Simulation summary

formula; symmetry; system; theory; remark; result
AlCr₄; -; slab cut parallel to the (110) plane, ~9 Å slab cut parallel to {310} of the cubic parent structure, with Mo occupying the outermost Cr sites; r2SCAN; -; density of states N(E) averaged over approximately E_F ± 0.2 eV 0.731 states/eV per atom
W₃V₄(001) surface; I4/mmm, tetragonal; 10.6-Å-thick slab; v2-sregTM; -; density of states N(E) averaged over approximately E_F ± 0.2 eV 1.270 states/eV per atom
Sn₄AgNi₂(0001) surface; R3̄m, rhombohedral; 8.8-Å-thick slab; HSE12s; -; density of states N(E) averaged over approximately E_F ± 0.2 eV 0.563 states/eV per atom
Ga₆Ir₄Y(001) surface; I4̄2m, tetragonal; 13.8-Å-thick slab; MS0; -; density of states N(E) averaged over approximately E_F ± 0.2 eV 0.577 states/eV per atom
Sc2Ni6Si; P-3m1; (0001) surface, 21.2 Å film; LDA; -; density of states N(E) averaged over approximately E_F ± 0.2 eV 0.511 states/eV per atom
Mn₄TiZr(101̄0) surface; P3̄m1, trigonal; 4.1-Å-thick slab; PBEsol; doubtful; "density of states N(E) averaged over approximately E_F ± 0.2 eV 1.440 states/eV per atom; DOS spin polarization near E_F -3.15 %; largest local magnetic moment (spin contribution) 3.328 μB"
Ni₂Sc₃Mg(110) surface; P4/mmm, tetragonal; 8.9-Å-thick slab; MVS; -; density of states N(E) averaged over approximately E_F ± 0.2 eV 0.647 states/eV per atom
Bi₂SnIn₂Ca(110) surface; Pmc2₁, orthorhombic; 12.7-Å-thick slab; HSE06; -; density of states N(E) averaged over approximately E_F ± 0.2 eV 0.273 states/eV per atom
NbHf₄C₅; I4/m, tetragonal; -; PBEsol; -; "density of states N(E) averaged over approximately E_F ± 0.2 eV 0.205 states/eV per atom; Hill-averaged shear modulus G_H 202.9 GPa; Hill-averaged Young's modulus 484.7 GPa; elastic tensor component C11 559.2 GPa; elastic tensor component C12 126.9 GPa; elastic tensor component C13 109.0 GPa"
SnNi₃(100) surface; I4/mmm, tetragonal; 5.6-Å-thick slab; HSE06; -; density of states N(E) averaged over approximately E_F ± 0.2 eV 0.477 states/eV per atom
Ni₆PdCo₅(010) surface; Cmmm, orthorhombic; 15.7-Å-thick slab; PBEsol; -; "density of states N(E) averaged over approximately E_F ± 0.2 eV 1.211 states/eV per atom; largest local magnetic moment (spin contribution) 2.034 μB"
Ru₃Nb₂Ti(110) surface; P4/mmm, tetragonal; 8.6-Å-thick slab; PBEsol; -; density of states N(E) averaged over approximately E_F ± 0.2 eV 0.859 states/eV per atom
VCaGe₃(101̄0) surface; P6₃/mmc, hexagonal; 5.3-Å-thick slab; r2SCAN; doubtful; density of states N(E) averaged over approximately E_F ± 0.2 eV 0.427 states/eV per atom
SnTiSe₂Te₂; P2/m, monoclinic; -; HSE06+D3(BJ); -; density of states N(E) averaged over approximately E_F ± 0.2 eV 0.231 states/eV per atom
Pd₂W(100) surface; Immm, orthorhombic; 4.1-Å-thick slab; r2SCAN; doubtful; density of states N(E) averaged over approximately E_F ± 0.2 eV 1.111 states/eV per atom
Y4CTe2; C2/m; -; BEEF-vdW; doubtful: the average over energy may be far from the value at the Fermi level itself, and can even change the other way; density of states N(E) averaged over approximately E_F ± 0.2 eV 0.652 states/eV per atom